elpasolite Cs2LiUCl6
functional: r2SCAN+U
highest Cl NQR frequency: 3.31 MHz

Sr4Al6O12S [I-43m]
functional: DFT-r2SCAN
occupation n_3p per Al atom: 0.7
occupied Al 3p band centre relative to the VBM: -3.38 eV
occupation n_2p per O atom: 5.3
occupied O 2p band centre relative to the VBM: -2.46 eV
occupation n_3p per S atom: 5.4
occupied S 3p band centre relative to the VBM: -0.03 eV

MgZrPd2Cu2Al2 [P-4m2]
functional: DFT-r2SCAN
ρλ product along the least favorable axis: 14.2 ×10⁻¹⁶ Ω m²

C15H18N4 [P-1]
functional: r2SCAN+rVV10 shifted to the HSE06 gap
refractive index at 589 nm nearly normal to the ac plane: 1.57
principal refractive index at 589 nm (37° from a): 1.86
refractive index n for 589 nm light polarised at 37° to the c axis: 3.61

ordered AgTe0.5S0.5 [P1]
functional: DFT-r2SCAN
heat of formation: 0.0 eV per atom

gamma-glycine (C2H5O2N) [P3_1]
functional: r2SCAN + spin-orbit coupling
valence-band spin splitting: 2 meV
spin-splitting energy ΔE (CB): 0.00 meV

PrCd2 [P6/mmm]
functional: DFT-r2SCAN
g(EF): 0.79 per eV per atom

ScCrMnC2 [C2/m]
functional: DFT-r2SCAN
net spin moment: 0.0 μB per atom